Computed values

Crystal & Space group & Case & Functional & Remark & Formation energy [eV] \\
\hline
ordered HfS$_{1.25}$Se$_{0.75}$ & P3m1, #156 & neutral S-site vacancy (V$_\text{S}$) (site 1 of 5), 36-site supercell, all Δμ = 0 relative to the elemental phases & PET-OMat-S+D3(BJ) (machine-learned potential) & - & 3.92 \\
IrTi$_{2}$ & I4/mmm, #139 & neutral Ir on the Ti site (Ir$_\text{Ti}$), supercell of 27 atoms, under iridium-rich conditions & DFT-LDA & doubtful: it includes the strain energy of another functional's geometry & -0.40 \\
Al$_{2}$In$_{5}$P$_{4}$Sb$_{3}$ & Cm, #8 & neutral Sb-site vacancy (V$_\text{Sb}$) (next to 4 In), 42-site supercell, all Δμ = 0 relative to the elemental phases & rev-vdW-DF2 & doubtful: it includes the strain energy of another functional's geometry & 0.93 \\
VMo$_{3}$Te$_{8}$ & P$\bar{6}$m2, #187 & neutral vanadium on the Te site (site 1 of 4), 36-site supercell, all Δμ = 0 relative to the elemental phases & SOGGA & doubtful: it includes the strain energy of another functional's geometry & 3.01 \\
ordered GaP$_{0.25}$As$_{0.75}$ & Pm, #6 & neutral P-site vacancy (V$_\text{P}$) (site 1 of 2), 32-site supercell, all Δμ = 0 relative to the elemental phases & r2SCAN meta-GGA & doubtful: it includes the strain energy of another functional's geometry & 3.47 \\
SnCdSiO$_{5}$ & C2/c, #15 & neutral Si-site vacancy (V$_\text{Si}$), 48-site supercell, all Δμ = 0 relative to the elemental phases & r2SCAN+rVV10 & - & 13.48 \\
La$_{4}$Si$_{3}$ & I$\bar{4}$3d, #220 & neutral Si-site vacancy (V$_\text{Si}$), supercell of 28 atoms, under lanthanum-rich conditions & DFT-LDA & doubtful: it includes the strain energy of another functional's geometry & 0.58 \\
PdIn & C2/m & neutral Pd-on-In antisite (next to 5 In and 6 Pd), 30-atom cell, In-rich & r2SCAN+rVV10 & - & 2.20 \\
Al$_{2}$CuRh$_{3}$ & P4/mmm, #123 & neutral Cu on the Rh site (Cu$_\text{Rh}$) (8-fold site), 24-site supercell, all Δμ = 0 relative to the elemental phases & DFT-LDA & doubtful: it includes the strain energy of another functional's geometry & 0.49 \\
Al$_{6}$NAsSb$_{4}$ & C2, #5 & neutral N self-interstitial (N$_\text{i}$), 36-site supercell, all Δμ = 0 relative to the elemental phases & HSE06 hybrid DFT & doubtful: it includes the strain energy of another functional's geometry & -0.37 \\
SnSi$_{2}$Ge$_{3}$ & P2$_{1}$, #4 & neutral Sn on the Ge site (Sn$_\text{Ge}$) (next to 1 Si and 3 Sn), 24-site supercell, all Δμ = 0 relative to the elemental phases & PET-OMat-S (machine-learned potential) & - & 0.51 \\
Rb6AlSb3 & P21/m & neutral Sb vacancy (8-fold site), 40-atom cell, from the pure elements & DFT-LDA & doubtful: it includes the strain energy of another functional's geometry & 2.47 \\
Al$_{2}$V$_{5}$C$_{3}$ & R$\bar{3}$m, #166 & neutral C self-interstitial (C$_\text{i}$), 40-site supercell, all Δμ = 0 relative to the elemental phases & r2SCAN+D3(BJ)-ATM & - & 1.91 \\
CrTi$_{2}$Zr$_{2}$N$_{5}$ & I4mm, #107 & neutral Zr-site vacancy (V$_\text{Zr}$) (site 2 of 2), 50-site supercell, all Δμ = 0 relative to the elemental phases & r2SCAN meta-GGA & not the ground state & 2.45 \\
Fe6CoGe & R-3m & neutral Co vacancy, 32-atom cell, from the pure elements & r2SCAN meta-GGA & - & 2.54 \\
W$_{2}$K$_{4}$OCl$_{10}$ & I4/mmm, #139 & neutral Cl-site vacancy (V$_\text{Cl}$) (3-fold site), 34-site supercell, all Δμ = 0 relative to the elemental phases & r2SCAN meta-GGA & - & 2.98 \\
Sr3ScTa2O9 & P-3m1 & neutral Sr vacancy (site 2 of 2), 30-atom cell, from the pure elements & PET-OMat-S (machine-learned potential) & - & 1.61 \\
AlZn$_{4}$Au$_{3}$Sr$_{2}$ & P$\bar{4}$m2, #115 & neutral Sr-site vacancy (V$_\text{Sr}$), 30-site supercell, all Δμ = 0 relative to the elemental phases & PET-MAD-S 1.6 (machine-learned potential) & - & 3.17 \\
AlCu$_{2}$AuS$_{4}$ & I$\bar{4}$2m, #121 & neutral Al-site vacancy (V$_\text{Al}$), 32-site supercell, all Δμ = 0 relative to the elemental phases & HSE06 hybrid DFT & doubtful: it includes the strain energy of another functional's geometry & 5.60 \\
SnGeSi4N8 & I-4 & neutral Si-on-N antisite (next to 2 Si), 28-atom cell, from the pure elements & GGA-PBEsol & - & 6.36 \\
Al$_{2}$Cu$_{4}$TiSc & P4/mmm, #123 & neutral Sc on the Cu site (Sc$_\text{Cu}$), 32-site supercell, all Δμ = 0 relative to the elemental phases & MACE-MPA-0 (machine-learned potential) & - & 1.45 \\
Pd$_{5}$Fe$_{3}$ & Cmmm, #65 & neutral Fe-site vacancy (V$_\text{Fe}$) (next to 4 Fe and 8 Pd), supercell of 32 atoms, under palladium-rich conditions & GGA-PBEsol & - & 1.22 \\
Mo4NiCuAl10 & Pmmm & neutral Al vacancy (next to 8 Al and 4 Mo), 32-atom cell, from the pure elements & SevenNet-l3i5 (machine-learned potential) & - & 2.19 \\
Sc$_{3}$Te$_{4}$ & Cmmm, #65 & neutral Sc-site vacancy (V$_\text{Sc}$) (site 2 of 2), supercell of 28 atoms, under scandium-rich conditions & GGA-PBEsol & - & 2.00 \\
ordered AlP$_{0.25}$As$_{0.75}$ & Pmn2$_{1}$, #31 & neutral P on the Al site (P$_\text{Al}$) (site 2 of 4), 32-site supercell, all Δμ = 0 relative to the elemental phases & r2SCAN+D3(BJ) & - & 3.16 \\
Mo$_{5}$Ta$_{2}$ & R$\bar{3}$m, #166 & neutral Mo-site vacancy (V$_\text{Mo}$) (next to 10 Mo and 4 Ta), supercell of 28 atoms, under tantalum-rich conditions & SevenNet-0 (machine-learned potential) & - & 1.89 \\
ordered In$_{1.5}$Ga$_{1.5}$S$_{4}$ & Imm2, #44 & neutral In-site vacancy (V$_\text{In}$) (6-fold site), 28-site supercell, all Δμ = 0 relative to the elemental phases & PBEsol+D3(BJ) & doubtful: it includes the strain energy of another functional's geometry & 1.05 \\
Al$_{2}$RhRu$_{2}$Ta & P4mm, #99 & neutral Rh-site vacancy (V$_\text{Rh}$) (site 1 of 2), 48-site supercell, all Δμ = 0 relative to the elemental phases & PET-OMat-S (machine-learned potential) & - & 2.61 \\
W$_{2}$Ti & I4/mmm, #139 & neutral O interstitial (O$_\text{i}$), supercell of 27 atoms, under tungsten-rich conditions & r2SCAN meta-GGA & - & -2.22 \\
Sr$_{5}$Si$_{2}$Bi & I4/mcm, #140 & neutral Si-site vacancy (V$_\text{Si}$), 32-site supercell, all Δμ = 0 relative to the elemental phases & SevenNet-0 (machine-learned potential) & - & 1.21 \\
Mn$_{3}$RhTe$_{8}$ & - & neutral Mn-site vacancy (V$_\text{Mn}$) in a sheet, 36-site supercell, all Δμ = 0 relative to the elemental phases & GGA-PBEsol & doubtful & 1.61 \\
Ga$_{3}$Pd$_{2}$Y$_{2}$ & C2/m, #12 & neutral Ga-site vacancy (V$_\text{Ga}$) (6-fold site), 28-site supercell, all Δμ = 0 relative to the elemental phases & GGA-PBEsol & - & 2.01 \\